DFT results

Compound & Space group & Method & Valence spin splitting [meV] & Valence spin splitting coefficient α [eV Å] & Conduction spin splitting [meV] & Conduction spin splitting coefficient α [eV Å] \\
\hline
As1 Cu1 O4 Tl2 & P2$_1$/c & r2SCAN+SOC & 0.00 & 0.00 & 0.00 & 0.00 \\